Calculated properties

crystal	symmetry	system	theory	remark	cell volume per atom [Å3/atom]
SnV2O7	Pa-3	-	DFT-r2SCAN	-	16.9
MnScO3	P63cm	-	r2SCAN+U	-	11.0
LuV0.75Co0.25O3	Pnma	random alloy	r2SCAN+U	-	10.9
AuSBr	P21/c	-	r2SCAN+rVV10	-	24.7
La11O24Y5	C2	-	DFT-r2SCAN	-	17.3
LaV0.625Sc0.375O3	P2_1/c	random substitutional alloy	r2SCAN+U	-	12.6
Y0.9In0.1TaO4	P2/c	random alloy	DFT-r2SCAN	-	12.3
Zr2Si0.5Ni0.5	I4/mcm	random substitutional alloy	DFT-r2SCAN	-	18.9
Ni21Ge2B6	Fm-3m	-	DFT-r2SCAN	-	9.6
S3Ti2	C2/m	-	DFT-r2SCAN	-	17.5
BaSrO (Ba content 75.4%)	Fm-3m	random substitutional alloy	DFT-r2SCAN	-	20.3
PbTe0.629Se0.371	Fm-3m	random alloy	r2SCAN+rVV10	-	32.2
GdNi0.75Fe0.25O3	Pnma	random substitutional alloy	r2SCAN+U	-	11.1
Y5GeSn3	Cmce	random substitutional alloy	DFT-r2SCAN	The cell didn't keep the structure that is given, since it was strained by 4%, so its values are those of a distorted form	27.4
Fe0.25Al0.75Pt3	Pm-3m	random substitutional alloy	DFT-r2SCAN	-	14.7
Ba6Mg7F26	Immm	-	DFT-r2SCAN	-	13.7